formula  space group  system  method  remark  formation energy per atom [eV per atom]
Co2Si3Ge  Pn-3m, #224  -  PET-OMat-S (machine-learned potential)  -  -0.34
Sb4O7  P-1, #2  -  r2SCAN  -  -1.48
Ti3Br2Cl4  P1, #1  -  RPA@r2SCAN  -  -1.59
BiSr2F2  I4/mmm, #139  -  HSE06  doubtful: it includes the strain energy of another functional's geometry  -2.82
Lu3Li3SeS5  Cm, #8  -  optB86b-vdW  doubtful: it includes the strain energy of another functional's geometry  -1.95
CuKFCl2  I4/mcm, #140  -  HSE06  doubtful: it includes the strain energy of another functional's geometry  -1.45
Y3Sn3Ge  Cmcm  -  r2SCAN  -  -0.75
TaHfSi  P4/nmm, #129  -  r2SCAN+SOC  -  -0.70
Ta2PdTe6  C2/m, #12  -  rev-vdW-DF2  doubtful: it includes the strain energy of another functional's geometry  -0.27
ZrHfSeTe3  Cm, #8  -  rVV10  -  -0.92
TaSnTiS6  Cm, #8  two-dimensional structure, 1-layer slab  BEEF-vdW  doubtful: it includes the strain energy of another functional's geometry  -0.87
Zr2Hf2SO5  P1, #1  -  PBEsol  -  -2.79
VMo3S2Se6  Pm, #6  -  rev-vdW-DF2  -  -0.76
Mg2GeSi2O8  C2/m, #12  -  MS1  doubtful: it includes the strain energy of another functional's geometry  -2.55
Ag3Co7  Amm2, #38  -  PET-OMat-S (machine-learned potential)  -  0.29
In3Mn2  P4/m, #83  -  r2SCAN  not the ground state  0.03